Calculated properties

Task: estimate the HSE result for Al4P3As in P3m1.
Answer: formation energy from the elements -0.70 eV/atom

Q: What does GGA-PBEsol give for a thin film exposing the (010) face of W4B3 (about 8 Å thick, with Cr for the outermost W)?
A: The electron work function is 4.68 eV.

Q: What does r²SCAN give for Ti3AuAl2 in P4/mmm?
A: The a is 2.843 angstrom and the c-axis lattice parameter is 12.04 angstrom.

Task: estimate the DD-r2SCANH result for Tl2AlF5 in Cmcm.
Answer: theoretical largest gap near EF 6.878 eV and theoretical energy of the lowest unoccupied state relative to the highest occupied state 6.878 eV

Q: What does GGA-PBEsol give for Zr substituting for Ta in TaRuPd2 in P4/mmm (1 in 8)?
A: The electronic density of states near the Fermi level (within about 0.4 eV) is 0.688 states/eV per atom.

Q: What does GGA-PBEsol give for a L12 Pt3Sn(111) slab (6.9 Å film)?
A: The electronic density of states near the Fermi level (within about 0.2 eV) is 0.889 states/eV per atom.

Q: What does GGA-PBEsol give for a hexagonal YMn6Ge6(10-11) slab in P6/mmm (7.7 Å film)?
A: The electron work function is 4.57 eV.

Task: estimate the r²SCAN result for Mn replacing Cu in tetragonal Ta4CuGa in I422 (1 in 4).
Answer: a 6.250 angstrom, c-axis lattice parameter 5.017 angstrom, mean dopant–neighbour distance over the 10 closest atoms 2.610 angstrom and ΔV_atom/V_atom -0.022 %